DFT results

- Ba₂O₆SrW(100) surface [Fm-3m]: r2SCAN meta-GGA ionization potential 3.79 eV
- BiCuP2Se6 [R-3], (0001) surface: r²SCAN+rVV10 ionization potential 5.99 eV